DFT results

According to HSE06+SOC, the InₓGa₁₋ₓP (x = 0.9375)–GaAs₁₋ₓPₓ (x = 0.75) heterointerface, pseudomorphic on GaAs(001) has a CBM of the second layer relative to the first layer of 0.298 eV, a VBM of the first layer relative to the second layer of -0.102 eV, a calculated band gap of the first layer of 1.45 eV and a calculated band gap of the second layer of 1.65 eV. According to r²SCAN+rVV10, a film of C40 TaGe₂(101̄1) on hexagonal Ru(101̄0), fit 4 has a separation work of 4.20 J/m², a shortest film–substrate distance of 2.36 Å and a ΔΦ (film relative to the substrate) of -0.197 eV. At the r²SCAN level, cubic Au3 Pa1 (Fm3̄m) shows a shear modulus G of 16 GPa and a Young's modulus of 47 GPa. At the r²SCAN+rVV10 level, P-3m1 Ge2Sb2Te5(0001) on I4/mmm Bi2O2Se(103) shows a separation work of 0.392 J/m², a shortest film–substrate distance of 3.17 Å and an interface dipole potential of -0.0173 eV. According to r²SCAN+rVV10, a film of hexagonal TaB₂(0001) on orthorhombic PbO(100) (remark: this method failed a lab check: work of separation) has a separation work of 1.41 J/m². According to r²SCAN+rVV10, a film of TiSi₂(010) (Fddd) on hexagonal NbSi₂(0001), fit 2 has a separation work of 4.31 J/m², a shortest film–substrate distance of 2.35 Å and a ΔΦ (film relative to the substrate) of 0.282 eV. At the r²SCAN level, tetragonal Al1 Co6 Ge1 (P4/mmm) shows a lattice mismatch strain on InP(001) (best symmetry-preserving match) of 4.6 %, a minimal coincident interface area (MCIA) with InP(001) at 2% tolerance of 140 Å², an epitaxial strain on InP(001) (best simple symmetry-preserving lattice match) of 4.6 % and a lattice mismatch strain with the InP(001) substrate at the best simple match of 4.6 %. According to r²SCAN+rVV10 with HSE06 band edges, R-3m Bi4Se3(0001) on P63mc CdSe(10-10) (remark: this method failed a lab check: a barrier's change between two metals on one substrate) has a Schottky barrier to the conduction band of 0.265 eV and a Schottky barrier to the valence band of 1.19 eV.